We ran rVV10 on AlGa3PN3 (space group Pm) (remark: doubtful: it includes the strain energy of another functional's geometry) and found that its energy of mixing from Ga3AlN4 and Ga3AlP4 in the Pmm2 structure is 157.1 meV/atom.